Q: What does r2SCAN meta-GGA give for trigonal AcGeSbO6 in P-31c?
A: The Ac 6d orbital occupancy per atom is 0.9, the occupied Ac 6d band center relative to the valence band maximum is -2.33 eV, the Ac 5f orbital occupancy per atom is 0.4, the occupied Ac 5f band center relative to the valence band maximum is -1.77 eV, the Ge 4s orbital occupancy per atom is 0.6 and the occupied Ge 4s band center relative to the valence band maximum is -6.83 eV.

Q: What does r2SCAN+U give for triclinic Na5U2Cl12 in P-1?
A: The net magnetization is 0.26 μB per atom.

Task: estimate the r2SCAN+U result for monoclinic NaVO(AsO4) in P21/c.
Answer: Pugh's ductility index (B/G) 1.77, speed of sound (longitudinal) 6.19 km s⁻¹, shear-wave speed c_s 3.52 km s⁻¹, average elastic wave velocity v_m 3.91 km s⁻¹, Debye temp. 512 K and minimum lattice contribution to the thermal conductivity 1.4 W/m-K

Task: estimate the r2SCAN meta-GGA result for orthorhombic NiAl6 in Cmcm.
Answer: ε_2 at 0.5 eV excluding the intraband (Drude) term 247, ε_2 at 0.75 eV excluding the intraband (Drude) term 142, ε_2 at 1 eV excluding the intraband (Drude) term 78, ε_2 at 1.25 eV excluding the intraband (Drude) term 60, ε_2 at 1.5 eV excluding the intraband (Drude) term 45 and ε_2 at 2 eV excluding the intraband (Drude) term 26

Task: estimate the r2SCAN meta-GGA result for monoclinic LiAm2RuO6 in P21/c.
Answer: net magnetization 0.90 μB per atom

Task: estimate the r2SCAN meta-GGA result for Ag4SbS5 in I4/m.
Answer: ε_2 at 3 eV excluding the intraband (Drude) term 5.7 and ε_2 at 5 eV excluding the intraband (Drude) term 9.2

Task: estimate the r2SCAN meta-GGA result for monoclinic RhCu2Zn6 in C2/m (remark: metallic, and in good metals electrons carry most of the heat).
Answer: Pugh's ductility index (B/G) 2.94, speed of sound (longitudinal) 4.64 km s⁻¹, shear-wave speed c_s 2.25 km s⁻¹, average elastic wave velocity v_m 2.52 km s⁻¹, Debye temp. 318 K and minimum lattice contribution to the thermal conductivity 0.91 W/m-K

Q: What does r2SCAN meta-GGA give for rhombohedral Rb4ZnF6 in R-3c?
A: The energy above the convex hull is 17 meV/atom, the atomization energy per atom is 3.73 eV/atom and the theoretical density is 4.16 g/cm^3.

Task: estimate the r2SCAN meta-GGA result for AgAlSe2 in P3m1.
Answer: Ag 4d orbital occupancy per atom 9.9, occupied Ag 4d band center relative to the valence band maximum -3.33 eV, Al 3p orbital occupancy per atom 1.7, Se 4p orbital occupancy per atom 4.7 and occupied Se 4p band center relative to the valence band maximum -2.74 eV

Task: estimate the r2SCAN+U result for CoScO3 perovskite.
Answer: electron density-of-states effective mass 4.5 m_e, CB effective density of states at 300 K 2.4e+20 cm^-3, E_CB2 − E_CB1 0.00 eV, hole effective mass m_h* 4.2 m_e, hole density-of-states effective mass 7.6 m_e and hole effective density of states (Nv) at 300 K 5.3e+20 cm^-3

Task: estimate the r2SCAN+U shifted to the HSE06 gap result for VSb3(PO4)4 in Pm.
Answer: n_∞ 1.87, electronic contribution to the dielectric constant 3.50, refractive index at 589 nm 1.92, long-wavelength refractive-index anisotropy 0.090, optical anisotropy Δn (589 nm) 0.105 and photon energy at which the direct absorption coefficient reaches 1 μm⁻¹ 3.83 eV

Task: estimate the r2SCAN meta-GGA result for rhombohedral Ti2Co3Ge2 in R3m.
Answer: ε_2 at 0.5 eV excluding the intraband (Drude) term 7.3, ε_2 at 0.75 eV excluding the intraband (Drude) term 13, ε_2 at 1 eV excluding the intraband (Drude) term 17, ε_2 at 1.25 eV excluding the intraband (Drude) term 11, ε_2 at 1.5 eV excluding the intraband (Drude) term 13 and ε_2 at 2 eV excluding the intraband (Drude) term 25